Computed values

crystal; system; functional; remark; standard Gibbs energy change at 25 °C [kJ mol⁻¹]
aqueous conversion of [In(C6H4O2)(H2O)4]⁺ (octahedral, singlet, ligand bound by 2 phenolic O) to [In(C6H5O2)(OH)(H2O)3]⁺ (octahedral, singlet, ligand bound by 1 phenolic O and 1 phenolic OH, protonated at coordinated phenolic O); "balanced by liquid water; ligand, in any protonation state: catecholate"; ωB97M-V/SMD//B3LYP-D4 with no outer waters; not checked against measurements; 19.6
the aqueous conversion of [Ce(C6H5O7)(H2O)6] (capped square antiprismatic, doublet, ligand bound by 1 alcohol OH and 2 carboxyl O, protonated at coordinated alcohol O) to [Ce(C6H5O7)(H2O)5] (dodecahedral, doublet, ligand bound by 3 carboxyl O, protonated at alcohol O); "balanced by liquid water; ligand, in any protonation state: citrate"; PBE0-D3(BJ)/SMD//B3LYP-D4 with no outer waters; not checked against measurements; -1.3
the aqueous conversion of [Zr(C2H3O2)(OH)4(H2O)]⁻ (distorted octahedral, singlet, ligand bound by 1 carboxyl O) to [Zr(C2H3O2)(OH)4]⁻ (octahedral, singlet, ligand bound by 2 carboxyl O); "balanced by liquid water; ligand, in any protonation state: acetate"; PBE0-D3(BJ)/SMD//B3LYP-D4 with no outer waters; not checked against measurements; 2.8
aqueous conversion of [ZnF2(H2O)4] (octahedral, singlet) to [ZnF2(H2O)2] (tetrahedral, singlet); balanced with H2O(l); LC-ωPBE-D3(BJ)/SMD//B3LYP-D4 with no outer waters; not checked against measurements; -18.3
aqueous conversion of [Zn(OH)(H2O)5]⁺ (octahedral, singlet) to [Zn(OH)(H2O)3]⁺ (tetrahedral, singlet); balanced with H2O(l); PBE0-D3(BJ)/SMD//B3LYP-D4 with no outer waters; not checked against measurements; -5.0
aqueous conversion of [In(C5H10NO2S)(H2O)4]²⁺ (pentagonal bipyramidal, singlet, ligand bound by 1 amine N, 1 carboxyl O and 1 thioether S) to [In(C5H11NO2S)(OH)(H2O)4]²⁺ (octahedral, singlet, ligand bound by 1 carboxyl O, protonated at amine N); "balanced by liquid water; ligand, in any protonation state: L-methioninate"; PBE0-D3(BJ)/SMD//B3LYP-D4 with no outer waters; not checked against measurements; 6.0
the aqueous conversion of [Bi(C3H4N2)(H2O)7]³⁺ (dodecahedral, singlet, ligand bound by 1 ring N, protonated at ring N) to [Bi(C3H4N2)(H2O)8]³⁺ (capped square antiprismatic, singlet, ligand bound by 1 ring N, protonated at ring N); "balanced by liquid water; ligand, in any protonation state: pyrazole"; ωB97M-V/SMD//B3LYP-D4 with no outer waters; not checked against measurements; 9.8
aqueous conversion of [Zn(NO3)2(H2O)4] (octahedral, singlet, ligand bound by 2 O) to [Zn(NO3)2(H2O)3] (octahedral, singlet, ligand bound by 3 O); "balanced by liquid water; ligand, in any protonation state: nitrate"; ωB97M-V/SMD//B3LYP-D4 with no outer waters; not checked against measurements; -0.5
the aqueous conversion of [Cu(CN)2(H2O)2]⁻ (roughly seesaw, singlet, ligand bound by 2 C) to [Cu(CN)2]⁻ (linear, singlet, ligand bound by 2 C); "balanced by liquid water; ligand, in any protonation state: cyanide"; LC-ωPBE-D3(BJ)/SMD//B3LYP-D4 with no outer waters; not checked against measurements; -21.0
aqueous conversion of [Cu(C10H12N2O8)(H2O)]³⁻ (tetrahedral, singlet, ligand bound by 2 amine N and 1 carboxyl O) to [Cu(C10H12N2O8)]³⁻ (trigonal bipyramidal, singlet, ligand bound by 2 amine N and 3 carboxyl O); "balanced by liquid water; ligand, in any protonation state: ethylenediaminetetraacetate"; ωB97M-V/SMD//B3LYP-D4 with 12 explicit outer waters and a learned potential's vibrations; "not checked against measurements; unsure by about 10 kJ/mol"; 23.0
aqueous conversion of [MoCl3(OH)(H2O)2] (octahedral, triplet) to [MoCl3(OH)(H2O)2] (octahedral, singlet); -; LC-ωPBE-D3(BJ)/SMD//B3LYP-D4 with no outer waters; not checked against measurements; 84.9
aqueous conversion of [In(C2H3O2)2(H2O)4]⁺ (octahedral, singlet, ligand bound by 2 carboxyl O) to [In(C2H3O2)2(H2O)3]⁺ (pentagonal bipyramidal, singlet, ligand bound by 4 carboxyl O); "balanced by liquid water; ligand, in any protonation state: acetate"; r²SCAN-D4/SMD//B3LYP-D4 with no outer waters; not checked against measurements; -11.6
the aqueous conversion of [Ge(HPO4)(OH)3]⁻ (tetrahedral, singlet, ligand bound by 1 phosphoryl O, protonated at phosphoryl O) to [Ge(H2PO4)(OH)4(H2O)]⁻ (octahedral, singlet, ligand bound by 1 phosphoryl O, protonated at phosphoryl O ×2); "balanced by liquid water; ligand, in any protonation state: phosphate"; ωB97M-V/SMD//B3LYP-D4 with no outer waters; not checked against measurements; 29.6
the aqueous conversion of [Pb(NH2OH)2(H2O)3]²⁺ (roughly square pyramidal, singlet, ligand bound by 1 O on N and 1 amine N, protonated at O on N and amine N) to [Pb(NH2OH)2(H2O)]²⁺ (trigonal pyramidal, singlet, ligand bound by 2 O on N, protonated at amine N ×2); "balanced by liquid water; ligand, in any protonation state: hydroxylamine"; r²SCAN-D4/SMD//B3LYP-D4 with no outer waters; not checked against measurements; 4.9
aqueous conversion of [Nb(C4H4O6)(OH)3(H2O)] (distorted octahedral, singlet, ligand bound by 1 alcohol O and 1 carboxyl O, protonated at alcohol O and carboxyl O) to [NbO(C4H5O6)(OH)2(H2O)] (octahedral, singlet, ligand bound by 1 alcohol O and 1 carboxyl O, protonated at alcohol O and carboxyl O ×2); "balanced by liquid water; ligand, in any protonation state: L-tartrate"; r²SCAN-D4/SMD//B3LYP-D4 with no outer waters; not checked against measurements; 23.2
the aqueous conversion of [Mg(HO2)(H2O)5]⁺ (octahedral, singlet, ligand bound by 1 O, protonated at O) to [Mg(HO2)(H2O)4]⁺ (trigonal bipyramidal, singlet, ligand bound by 1 O, protonated at O); "balanced by liquid water; ligand, in any protonation state: peroxide"; LC-ωPBE-D3(BJ)/SMD//B3LYP-D4 with no outer waters; not checked against measurements; 4.4
the aqueous conversion of [Cu(C2H8N2)(OH)] (distorted T-shaped, singlet, ligand bound by 2 amine N) to [Cu(C2H8N2)(OH)] (linear, singlet, ligand bound by 1 amine N); ligand, in any protonation state: ethylenediamine; PBE0-D3(BJ)/SMD//B3LYP-D4 with no outer waters; not checked against measurements; -1.8
aqueous conversion of [Cu(H2PO4)(H2O)5]⁺ (octahedral, doublet, ligand bound by 1 phosphoryl O, protonated at phosphoryl O ×2) to [Cu(H2PO4)(H2O)4]⁺ (square pyramidal, doublet, ligand bound by 1 phosphoryl O, protonated at phosphoryl O ×2); "balanced by liquid water; ligand, in any protonation state: phosphate"; r²SCAN-D4/SMD//B3LYP-D4 with no outer waters; not checked against measurements; -1.6
aqueous conversion of [NbO(O2)2(H2O)2]⁻ (roughly pentagonal bipyramidal, singlet, ligand bound by 4 O) to [Nb(O2)2(OH)2(H2O)]⁻ (pentagonal bipyramidal, singlet, ligand bound by 4 O); "balanced by liquid water; ligand, in any protonation state: peroxide"; LC-ωPBE-D3(BJ)/SMD//B3LYP-D4 with no outer waters; not checked against measurements; -8.7
aqueous conversion of [MoO3F(H2O)]⁻ (distorted trigonal bipyramidal, singlet) to [MoO2F(OH)2]⁻ (square pyramidal, singlet); balanced with H2O(l); r²SCAN-D4/SMD//B3LYP-D4 with no outer waters; not checked against measurements; 5.7
the aqueous conversion of [Al(C5H8NO4)(OH)(H2O)4]⁺ (octahedral, singlet, ligand bound by 1 carboxyl O, protonated at amine N) to [Al(C5H7NO4)(H2O)3]⁺ (octahedral, singlet, ligand bound by 1 amine N and 2 carboxyl O); "balanced by liquid water; ligand, in any protonation state: L-glutamate"; ωB97M-V/SMD//B3LYP-D4 with no outer waters; not checked against measurements; -13.8
aqueous conversion of [Ni(NO3)2(H2O)4] (octahedral, triplet, ligand bound by 2 O) to [Ni(NO3)2(H2O)2] (octahedral, triplet, ligand bound by 4 O); "balanced by liquid water; ligand, in any protonation state: nitrate"; ωB97M-V/SMD//B3LYP-D4 with no outer waters; not checked against measurements; 12.7
aqueous conversion of [Ti(OH)3(H2O)3] (octahedral, doublet) to [Ti(OH)3(H2O)] (tetrahedral, doublet); balanced with H2O(l); PBE0-D3(BJ)/SMD//B3LYP-D4 with no outer waters; not checked against measurements; 9.0
the aqueous conversion of [Ni(NH2O)(H2O)5]⁺ (octahedral, triplet, ligand bound by 1 amine N) to [Ni(NH2O)(H2O)4]⁺ (octahedral, triplet, ligand bound by 1 O on N and 1 amine N); "balanced by liquid water; ligand, in any protonation state: hydroxylamine"; r²SCAN-D4/SMD//B3LYP-D4 with no outer waters; not checked against measurements; 5.7